Simulation summary

scalar-relativistic CCSD(T) run on isolated Tc⁰–Hg⁰ atom pair, energies in the center-of-mass system, collision at zero impact parameter, lowest state found (remark: not checked against measurements) finished: distance of closest approach (at 1 eV) = 2.364 Å, distance of closest approach (at 3 eV) = 2.126 Å, distance of closest approach (at 10 eV) = 1.836 Å, distance of closest approach (at 30 eV) = 1.549 Å, distance of closest approach (at 100 eV) = 1.235 Å